crystal, symmetry, method, result
SnP2Se3S3, R3, DFT-r2SCAN, ion-clamped dielectric constant (r²SCAN) 7.41
orthorhombic Nb₂Zn₃Al₃, No. 47, DFT-PBEsol, total magnetic moment per atom 0.00 μ_B/atom
β-oxovanadium(V) phosphate, -, DFT-HSE06, calculated lowest direct bandgap 3.48 eV; density 3.05 g/cc; energy above the lowest-energy combination of other phases -39 meV atom⁻¹
monoclinic ZnInAlO₄, No. 10, DFT-HSE06, calculated lowest direct bandgap 3.94 eV